DFT results

Task: estimate the r2SCAN+U result for FeMoO4F (space group P4/nmm).
Answer: Fe 3d electron count per atom (filled states) 5.5, centroid of the occupied Fe 3d PDOS (E_VBM = 0) -5.93 eV, Mo 4d electron count per atom (filled states) 3.3, centroid of the occupied Mo 4d PDOS (E_VBM = 0) -4.02 eV, O 2p electron count per atom (filled states) 4.8 and centroid of the occupied O 2p PDOS (E_VBM = 0) -2.46 eV

Q: What does DFT-r2SCAN give for HfMnAl (space group Imma) (remark: metallic, and in good metals electrons carry most of the heat)?
A: The bulk modulus divided by modulus of rigidity is 1.24, the longitudinal speed of sound is 5.10 km s⁻¹, the shear sound velocity is 3.18 km s⁻¹, the vm is 3.50 km s⁻¹, the θD is 408 K and the minimum lattice thermal conductivity is 0.98 W/m-K.